1. AlGaO2S2Zn [C2]: r2SCAN+D3(BJ) ε_s 7.8